Y$_3$ZrAs$_4$ (Cmmm), zinc substituting for arsenic (next to 4 Y and 2 Zr), 1 in 16 | r2SCAN-L (remark: doubtful: the average over energy may be far from the value at the Fermi level itself, and can even change the other way) | DOS near E$_F$ (about ±0.4 eV) 0.282 states/eV per atom
Ti$_2$W (P2$_1$/m), (0 1 0) face, 8.9 Å film | N12 (remark: doubtful: it includes the strain energy of another functional's geometry) | surface energy γ 2.35 J/m2
Co2P2O7 (C2/m) | hybrid DFT (HSE06) | max. atomic spin moment m$_s$ 2.766 μB
GaAl$_5$As$_5$Sb (P3m1), neutral aluminum antisite on the gallium site, 48-atom cell | DFT (r2SCAN) | average outward displacement of the defect's nearest neighbors -0.001 Å | max. displacement of host atoms 0.007 Å
Mn$_8$Fe$_3$NiAs$_4$ (P$\bar{4}$3m) | PET-OMat-S (machine-learned potential) | incompressibility 168 GPa
Y$_5$IrZn$_4$ (P4/mmm) | SevenNet-l3i5 (machine-learned potential) | polycrystalline shear modulus in the Voigt-Reuss-Hill approximation 25.01 GPa | aggregate Young's modulus Y (VRH) 66.92 GPa | c$_{11}$ 95.90 GPa | c$_{12}$ 57.44 GPa | c$_{13}$ 55.08 GPa | c$_{33}$ 92.20 GPa
Bi2InO4F (C2/m), neutral O vacancy (4-fold site), 24-atom cell, from the pure elements | r2SCAN+D4 | formation energy 4.12 eV
Mg$_2$Zn$_4$S$_3$Se$_3$ (Cm), neutral vacant zinc site (site 4 of 4), 24-atom cell, from the pure elements | DFT (LDA) (remark: doubtful: it includes the strain energy of another functional's geometry) | formation energy 3.70 eV